First-principles data

Q: What does HISS give for Hf₆W₃Pd₂Au [#65]?
A: The calculated VBM–CBM gap is 0.0 eV.

Task: estimate the optB88-vdW result for Mg4IrCuGe2 [P-6m2].
Answer: N(E) within ~0.2 eV of EF 0.290 states/eV per atom

Task: estimate the GGA-PBEsol result for Ba3Lu4O9 [R3] (+2.25% shear strain between [1-100] and [0001]) (remark: without LO-TO splitting).
Answer: top zone-centre optical mode 671 cm⁻¹

Q: What does r2SCAN+D3(BJ) give for AgCuIn₂Te₄ [#121] (-2% biaxial strain in the (001) plane)?
A: The calculated minimum direct band gap is 0.317 eV.

Q: What does PET-OMAD-S (machine-learned potential) give for Mo3Rh [Pm-3n]?
A: The G_VRH is 90.02 GPa, the modulus of elasticity (Hill average) is 242.3 GPa, the second-order elastic constant C11 is 450.6 GPa, the second-order elastic constant C12 is 167.3 GPa, the second-order elastic constant C44 is 65.90 GPa and the Hill-averaged Poisson ratio is 0.346.

Q: What does r²SCAN give for MgZn₃Te₄ [#115]?
A: The lowest ω_opt(Γ) (< 0 if imaginary) is 44.12 cm⁻¹, the Tr(κL)/3 at 300 K is 12.78 W/m·K, the κ_lat ⊥ c at 300 K is 13.88 W/m·K, the c-axis component of the lattice thermal conductivity tensor at 300 K is 10.57 W/m·K and the isotopically pure lattice thermal conductivity κ_pure at 300 K, averaged over x, y and z is 13.23 W/m·K.

Task: estimate the OFR2 result for MoSi2-type Au₂Al [#139] (-0.8% uniaxial strain along [110]).
Answer: N(E) within ~0.2 eV of EF 0.234 states/eV per atom, average Fermi velocity 11.68 10⁵ m/s, strain-induced change in total energy 0.332 meV atom⁻¹ and uniaxial stress σ (positive in tension) -0.868 GPa

Q: What does r²SCAN give for AlIn₃NP₂As [#6]?
A: The average Al nearest-neighbor distance is 2.127 Å and the average In nearest-neighbor distance is 2.321 Å.

Task: estimate the HSE result for Ba2LaNbO6 [C2/m] (-1% uniaxial strain along [100]).
Answer: lowest ω_opt(Γ) (< 0 if imaginary) 65.04 cm⁻¹

Task: estimate the GGA-PBEsol result for Sr3Cu2O5 [Immm].
Answer: θD from the mean sound velocity 461.8 K

Task: estimate the GGA-PBEsol result for Sc₄Se₃STe₂ [#5] (+1% biaxial strain in the (010) plane).
Answer: volume per atom 26 Å³/atom

Task: estimate the HSE result for AgPtCu [#129] (remark: without LO-TO splitting).
Answer: top zone-centre optical mode 228 cm⁻¹

Q: What does HISS give for Co2SbAsS2 [P21] (+3% uniaxial strain along [001])?
A: The calculated VBM–CBM gap is 1.8 eV.

Task: estimate the MVS result for Ag3H2F [I4/mmm].
Answer: effective mass of electrons 0.31 mₑ

Q: What does PET-OMat-S (machine-learned potential) give for Ge₂SnS₂Se [#156] (remark: without LO-TO splitting)?
A: The top zone-centre optical mode is 251 cm⁻¹.

Task: estimate the r2SCANh result for GeSSe [#164].
Answer: calculated minimum direct band gap 1.351 eV

Q: What does r²SCAN give for Sr₃CaBr₈ [#139] (remark: doubtful)?
A: The effective mass of electrons is 0.42 mₑ.

Task: estimate the r²SCAN result for LiNbO3-type ZnGeO₃ (+2% uniaxial strain along [11-20], other dimensions held).
Answer: static k value 19

Q: What does r2SCAN+D3(BJ) give for Ti3GeN4O2 [P1] (remark: doubtful: it includes the strain energy of another functional's geometry)?
A: The enthalpy of mixing ΔH_mix from the Cmc21 end members Ge₂N₂O and Ti₂N₂O is 30.67 meV atom⁻¹.

Q: What does MACE-MPA-0+D3(BJ) (machine-learned potential) give for BeCd₃Te₂Se₂ [#35]?
A: The bulk elastic modulus is 49 GPa.

Task: estimate the PET-OMat-S (machine-learned potential) result for V3Ir5 [Amm2].
Answer: lowest ω_opt(Γ) (< 0 if imaginary) 87.33 cm⁻¹

Q: What does r2SCAN+D3(BJ) give for ZrTaSnS6 [P3m1]?
A: The formation energy is -1.2 eV per atom.

Task: estimate the r²SCAN result for LiNbOsGe [F-43m].
Answer: crystallographic density Dx 10.53 g/cc, nearest-neighbor distance averaged over all atoms 2.649 Å, cell parameter a 6.117 Å and mean distance d_avg of the 8 nearest atoms from the Ge site 2.649 Å

Q: What does GGA-PBEsol give for BaMgPt2O6 [Amm2] (remark: without LO-TO splitting)?
A: The top zone-centre optical mode is 703 cm⁻¹.

Q: What does AM05 give for Ba₂LaFeO₆ [#225] (remark: not the ground state)?
A: The largest local magnetic moment (spin contribution) is 2.354 Bohr magnetons.

Q: What does r2SCAN+rVV10 give for SrMg₅As₄ [#164]?
A: The calculated VBM–CBM gap is 1.5 eV.

Task: estimate the GGA-PBEsol result for YSc2AlN4 [R-3m] (-0.8% biaxial strain in the (10-10) plane) (remark: without LO-TO splitting).
Answer: top zone-centre optical mode 671 cm⁻¹

Task: estimate the N12 result for SrCa₃Ag₆In₂ [#160].
Answer: N(E) within ~0.4 eV of EF 0.506 states/eV per atom

Q: What does HSEsol give for Al4N3As [Pmm2]?
A: The calculated VBM–CBM gap is 0.0 eV.

Q: What does Stillinger-Weber (force field) give for Cd₂HgSe₃ [#9]?
A: The lowest ω_opt(Γ) (< 0 if imaginary) is 60.35 cm⁻¹.

Task: estimate the r²SCAN result for Zr5Zn [P-62m] (+2.25% shear strain between [1-100] and [11-20]).
Answer: N(E) within ~0.2 eV of EF 0.849 states/eV per atom, strain-induced change in total energy 1.640 meV atom⁻¹ and shear stress 1.057 GPa

Task: estimate the PET-OMAD-S (machine-learned potential) result for Pb₇S₂Se₂Te₃ [#12].
Answer: bulk elastic modulus 45 GPa